Calculated properties

crystal, case, functional, hole conductivity effective mass (directional harmonic mean) [m_0], strain energy [meV/atom], uniaxial stress (tension positive) [GPa]
wurtz-kesterite copper zinc silicon sulfide, "-1.5% uniaxial strain along [100], other dimensions held", r²SCAN, 0.859, 2.455, -2.768